DFT results

r²SCAN predicts that a neutral Y vacancy in Y3AlO6 in R-3 (40-atom supercell) has an average outward relaxation of the first-neighbor shell around the defect of 0.195 angstrom and a largest host-atom relaxation distance of 0.345 angstrom.

r²SCAN predicts that a neutral Ga-on-Mg antisite defect (12-fold site) in ordered Mg0.75Zn0.25Ga in P-1 (32-atom supercell) has an average outward relaxation of the first-neighbor shell around the defect of -0.044 angstrom and a largest host-atom relaxation distance of 0.438 angstrom.

GGA-PBEsol predicts that a neutral Te vacancy (site 2 of 3) in Pb2Sn2SeTe3 in P1 (32-atom supercell) has an average outward relaxation of the first-neighbor shell around the defect of -0.099 angstrom and a largest host-atom relaxation distance of 0.249 angstrom.

r²SCAN predicts that a neutral Y-on-Pd antisite defect (3-fold site) in Y2Pd6P3 in P31m (33-atom supercell) has an average outward relaxation of the first-neighbor shell around the defect of 0.134 angstrom and a largest host-atom relaxation distance of 0.323 angstrom.